{"formula": "amorphous In-Ga-O with In:Ga = 2:1", "case": "O atom (bonded to 1 In and 2 Ga at 1.88 to 2.22 Å), quenched sample no. 7, free of defects", "xc": "r²SCAN", "remark": "such values missed their lab check; a learned potential made the glass", "¹⁷O quadrupole coupling C_Q (eQV_zz/h) [MHz]": 2.86, "asymmetry η_Q of the quadrupole coupling tensor": 0.79}
{"formula": "amorphous In-Ga-Zn-O (In:Ga:Zn = 1:4:1)", "case": "O atom (bonded to 1 In and 2 Ga; 2.84 Å from the defect) at interstitial H (charge -1; as a hydroxyl; nearest metals Ga at 2.4 Å, Ga at 2.7 Å, In at 2.8 Å, In at 3.0 Å and Ga at 3.1 Å)", "xc": "r²SCAN", "remark": "such values missed their lab check; a learned potential made the glass; metals trap two of the electrons, and in HSE06 such forms are almost never as stable as charge +1", "¹⁷O quadrupole coupling C_Q (eQV_zz/h) [MHz]": 4.15, "asymmetry η_Q of the quadrupole coupling tensor": 0.23}
{"formula": "amorphous In-Ga-O with In:Ga = 3:1", "case": "O atom (bonded to 1 In and 2 Ga; 3.63 Å from the defect) at interstitial H (charge -1; as a hydroxyl; nearest metals Ga at 2.3 Å, Ga at 2.4 Å, In at 2.8 Å, In at 3.0 Å and In at 3.1 Å)", "xc": "HSE06 on r2SCAN geometries", "remark": "such values missed their lab check; a learned potential made the glass; it may ionize in a larger cell; metals trap two of the electrons, and in HSE06 such forms are almost never as stable as charge +1", "¹⁷O quadrupole coupling C_Q (eQV_zz/h) [MHz]": 5.47}
{"formula": "amorphous Ga-Zn-O with Ga:Zn = 1:2", "case": "O atom (bonded to 1 Ga and 2 Zn at 1.81 to 1.96 Å), quenched sample no. 3, free of defects", "xc": "r²SCAN", "remark": "such values missed their lab check; a learned potential made the glass", "¹⁷O quadrupole coupling C_Q (eQV_zz/h) [MHz]": 4.33, "asymmetry η_Q of the quadrupole coupling tensor": 0.76}
{"formula": "amorphous In-Ga-Zn-O (In:Ga:Zn = 2:3:1)", "case": "O atom (bonded to 1 In and 2 Ga at 1.85 to 2.14 Å), quenched sample no. 7, free of defects", "xc": "r²SCAN", "remark": "such values missed their lab check; a learned potential made the glass", "¹⁷O quadrupole coupling C_Q (eQV_zz/h) [MHz]": 5.46, "asymmetry η_Q of the quadrupole coupling tensor": 0.32}
{"formula": "amorphous In-Ga oxide (In:Ga = 1:2)", "case": "O atom (bonded to 2 In and 2 Ga at 1.88 to 2.61 Å), defect-free, quenched sample 7", "xc": "r²SCAN", "remark": "such values missed their lab check; a learned potential made the glass", "¹⁷O quadrupole coupling C_Q (eQV_zz/h) [MHz]": 3.93, "asymmetry η_Q of the quadrupole coupling tensor": 0.47}
{"formula": "amorphous Ga-Zn-O with Ga:Zn = 5:1", "case": "O atom (bonded to 2 Ga; to 3 Ga without the defect; 2.40 Å from the defect) at an O vacancy holding one H (charge -1; as H on metal; the missing O was bonded to 3 Ga; nearest metals Ga at 1.8 Å, Ga at 1.8 Å, Ga at 2.5 Å, Ga at 3.4 Å and Ga at 3.7 Å)", "xc": "r²SCAN", "remark": "such values missed their lab check; a learned potential made the glass; metals trap two of the electrons", "¹⁷O quadrupole coupling C_Q (eQV_zz/h) [MHz]": -5.51, "asymmetry η_Q of the quadrupole coupling tensor": 0.66}
{"formula": "amorphous In-Zn-O with In:Zn = 1:2", "case": "O atom (bonded to 3 In and 1 Zn; 3.78 Å from the defect) at an O vacancy (charge +2; the missing O was bonded to 2 In and 2 Zn; nearest metals Zn at 2.2 Å, In at 2.5 Å, In at 2.6 Å, Zn at 2.7 Å and Zn at 3.1 Å)", "xc": "HSE06 on r2SCAN geometries", "remark": "such values missed their lab check; a learned potential made the glass", "¹⁷O quadrupole coupling C_Q (eQV_zz/h) [MHz]": -1.60}
{"formula": "amorphous In-Ga-Zn-O (In:Ga:Zn = 10:1:1)", "case": "O atom (bonded to 4 In; 2.93 Å from the defect) at an O vacancy holding one H (charge +1; as H on metal; the missing O was bonded to 4 In; nearest metals In at 2.1 Å, In at 2.1 Å, In at 2.5 Å, In at 2.9 Å and Zn at 3.7 Å)", "xc": "HSE06 on r2SCAN geometries", "remark": "such values missed their lab check; a learned potential made the glass", "¹⁷O quadrupole coupling C_Q (eQV_zz/h) [MHz]": 2.56}
{"formula": "amorphous In-Ga-O with In:Ga = 1:1", "case": "O atom (bonded to 2 In and 1 Ga at 1.83 to 2.14 Å), quenched sample no. 7, free of defects", "xc": "HSE06 on r2SCAN geometries", "remark": "such values missed their lab check; a learned potential made the glass", "¹⁷O quadrupole coupling C_Q (eQV_zz/h) [MHz]": 4.46}
{"formula": "amorphous In-Ga-Zn-O (In:Ga:Zn = 2:1:3)", "case": "O atom (bonded to 2 In and 2 Zn; 3.31 Å from the defect) at an O vacancy with one H 3.6 Å away (charge -1; as H on metal; the missing O was bonded to 1 In, 2 Ga and 1 Zn; the metals nearest to the vacant site are Ga at 1.3 Å, In at 1.7 Å, Zn at 2.7 Å, Ga at 3.1 Å and Zn at 3.3 Å)", "xc": "HSE06 on r2SCAN geometries", "remark": "such values missed their lab check; a learned potential made the glass; metals trap two of the electrons, and in HSE06 such forms are almost never as stable as charge +1; the sign means little, as η is near 1", "¹⁷O quadrupole coupling C_Q (eQV_zz/h) [MHz]": -2.58}
{"formula": "amorphous In-Ga-O with In:Ga = 1:5", "case": "O atom (bonded to 3 Ga at 1.85 to 1.92 Å), quenched sample no. 8, free of defects", "xc": "HSE06 on r2SCAN geometries", "remark": "such values missed their lab check; a learned potential made the glass", "¹⁷O quadrupole coupling C_Q (eQV_zz/h) [MHz]": 4.93}
{"formula": "amorphous In-Ga-Zn-O (In:Ga:Zn = 5:1:6)", "case": "O atom (bonded to 2 In and 2 Zn; 3.02 Å from the defect) at an O vacancy with one H 2.6 Å away (charge -1; as H on metal; the missing O was bonded to 2 In and 2 Zn; the metals nearest to the vacant site are In at 1.6 Å, In at 1.9 Å, Zn at 2.6 Å, Zn at 2.7 Å and Zn at 2.9 Å)", "xc": "r²SCAN", "remark": "such values missed their lab check; a learned potential made the glass; it may ionize in a larger cell; metals trap two of the electrons, and in HSE06 such forms are almost never as stable as charge +1", "¹⁷O quadrupole coupling C_Q (eQV_zz/h) [MHz]": -2.01, "asymmetry η_Q of the quadrupole coupling tensor": 0.10}
{"formula": "amorphous In-Zn-O with In:Zn = 1:3", "case": "O atom (bonded to 2 In and 2 Zn; 2.57 Å from the defect) at an O vacancy holding one H (charge -1; as H on metal; the missing O was bonded to 1 In and 3 Zn; nearest metals In at 1.7 Å, Zn at 1.9 Å, Zn at 2.0 Å, Zn at 2.2 Å and Zn at 3.1 Å)", "xc": "HSE06 on r2SCAN geometries", "remark": "such values missed their lab check; a learned potential made the glass; it may ionize in a larger cell; metals trap two of the electrons, and in HSE06 such forms are almost never as stable as charge +1", "¹⁷O quadrupole coupling C_Q (eQV_zz/h) [MHz]": 3.03}
{"formula": "amorphous InGaZnO4 cooled from the melt at 270 K/ps", "case": "O atom (bonded to 1 Ga and 3 Zn; 2.89 Å from the defect) at an O vacancy (charge +2; the missing O was bonded to 1 In, 1 Ga and 1 Zn; nearest metals Zn at 1.9 Å, In at 2.2 Å, Zn at 2.5 Å, Ga at 3.1 Å and Zn at 3.4 Å)", "xc": "r²SCAN", "remark": "such values missed their lab check; a learned potential made the glass; includes a lasting rearrangement of the glass", "¹⁷O quadrupole coupling C_Q (eQV_zz/h) [MHz]": 1.97, "asymmetry η_Q of the quadrupole coupling tensor": 0.47}
{"formula": "amorphous In-Ga-Zn oxide (In:Ga:Zn = 2:1:2)", "case": "O atom (neighbours Zn at 2.01 Å (which has 4 O), In at 2.07 Å (4 O), In at 2.23 Å (6 O), In at 2.30 Å (6 O); 3.77 Å from the defect) at an O vacancy holding one H (charge -1; as H on metal; the missing O was bonded to 2 In and 1 Ga; nearest metals Ga at 1.6 Å, In at 1.6 Å, In at 2.8 Å, Ga at 3.2 Å and Zn at 3.5 Å)", "xc": "HSE06 on r2SCAN geometries", "remark": "such values missed their lab check; a learned potential made the glass; it may ionize in a larger cell; metals trap two of the electrons, and in HSE06 such forms are almost never as stable as charge +1", "¹⁷O quadrupole coupling C_Q (eQV_zz/h) [MHz]": 2.19, "asymmetry η_Q of the quadrupole coupling tensor": 0.53}
{"formula": "amorphous In-Ga-Zn-O (In:Ga:Zn = 3:1:2)", "case": "O atom (bonded to 2 In and 2 Zn; 3.04 Å from the defect) at an O vacancy (charge +2; the missing O was bonded to 2 In and 1 Zn; nearest metals Zn at 2.2 Å, In at 2.6 Å, In at 2.6 Å, Zn at 2.9 Å and In at 3.1 Å)", "xc": "r²SCAN", "remark": "such values missed their lab check; a learned potential made the glass", "¹⁷O quadrupole coupling C_Q (eQV_zz/h) [MHz]": -1.83, "asymmetry η_Q of the quadrupole coupling tensor": 0.71}
{"formula": "amorphous In-Ga-Zn-O (In:Ga:Zn = 1:3:6)", "case": "O atom (neighbours Ga at 1.80 Å (which has 4 O), Zn at 1.92 Å (4 O), Zn at 1.94 Å (2 O); 3.05 Å from the defect) at an O vacancy holding one H (charge -1; as H on metal; the missing O was bonded to 1 Ga and 3 Zn; nearest metals Zn at 1.5 Å, Ga at 1.7 Å, Zn at 2.0 Å, Zn at 2.3 Å and Ga at 3.5 Å)", "xc": "r²SCAN", "remark": "such values missed their lab check; a learned potential made the glass; metals trap two of the electrons, and in HSE06 such forms are almost never as stable as charge +1", "¹⁷O quadrupole coupling C_Q (eQV_zz/h) [MHz]": 4.54, "asymmetry η_Q of the quadrupole coupling tensor": 0.60}
{"formula": "amorphous In-Ga-Zn-O (In:Ga:Zn = 3:1:1)", "case": "O atom (of a hydroxyl; neighbours In at 2.27 Å (which has 5 O), In at 2.28 Å (5 O), In at 2.29 Å (6 O); H at 0.967 Å; 0.97 Å from the defect) at interstitial H (charge +1; as a hydroxyl; nearest metals In at 2.5 Å, Ga at 2.6 Å, In at 2.7 Å, In at 2.7 Å and In at 2.7 Å)", "xc": "HSE06 on r2SCAN geometries", "remark": "such values missed their lab check; a learned potential made the glass", "¹⁷O quadrupole coupling C_Q (eQV_zz/h) [MHz]": -6.24, "asymmetry η_Q of the quadrupole coupling tensor": 0.48}
{"formula": "amorphous In-Ga-Zn-O (In:Ga:Zn = 4:1:1)", "case": "O atom (bonded to 1 In, 1 Ga and 2 Zn; 2.69 Å from the defect) at an O vacancy holding one H (charge +1; as H on metal; the missing O was bonded to 2 In, 1 Ga and 1 Zn; nearest metals Ga at 1.9 Å, In at 2.3 Å, Zn at 2.5 Å, In at 2.7 Å and In at 3.9 Å)", "xc": "r²SCAN", "remark": "such values missed their lab check; a learned potential made the glass", "¹⁷O quadrupole coupling C_Q (eQV_zz/h) [MHz]": -3.59, "asymmetry η_Q of the quadrupole coupling tensor": 0.72}
{"formula": "amorphous In-Zn oxide (In:Zn = 1:5)", "case": "O atom (bonded to 4 Zn; 2.86 Å from the defect) at an O vacancy holding one H (charge -1; as H on metal; the missing O was bonded to 2 In and 2 Zn; nearest metals Zn at 1.8 Å, In at 2.3 Å, In at 2.4 Å, Zn at 2.7 Å and Zn at 3.6 Å)", "xc": "LAK on r2SCAN geometries", "remark": "such values missed their lab check; a learned potential made the glass; it may ionize in a larger cell; metals trap two of the electrons, and in HSE06 such forms are almost never as stable as charge +1", "¹⁷O quadrupole coupling C_Q (eQV_zz/h) [MHz]": 1.62}
{"formula": "amorphous Ga-Zn oxide (Ga:Zn = 2:1)", "case": "O atom (bonded to 2 Ga and 1 Zn at 1.80 to 1.93 Å), defect-free, quenched sample 4", "xc": "HSE06 on r2SCAN geometries", "remark": "such values missed their lab check; a learned potential made the glass", "¹⁷O quadrupole coupling C_Q (eQV_zz/h) [MHz]": 5.47}
{"formula": "amorphous Ga-Zn-O with Ga:Zn = 1:1", "case": "O atom (bonded to 1 Ga and 3 Zn; 3.33 Å from the defect) at interstitial H (charge +1; as a hydroxyl; nearest metals Zn at 2.5 Å, Ga at 2.5 Å, Ga at 2.5 Å, Ga at 2.6 Å and Zn at 2.8 Å)", "xc": "HSE06 on r2SCAN geometries", "remark": "such values missed their lab check; a learned potential made the glass; includes a lasting rearrangement of the glass", "¹⁷O quadrupole coupling C_Q (eQV_zz/h) [MHz]": -3.44}
{"formula": "amorphous In-Zn-O with In:Zn = 1:1", "case": "O atom (bonded to 2 In and 1 Zn; 3.61 Å from the defect) at interstitial H (charge +1; as a hydroxyl; nearest metals In at 2.4 Å, Zn at 2.4 Å, In at 2.7 Å, Zn at 2.7 Å and In at 2.7 Å)", "xc": "LAK on r2SCAN geometries", "remark": "such values missed their lab check; a learned potential made the glass", "¹⁷O quadrupole coupling C_Q (eQV_zz/h) [MHz]": 4.08}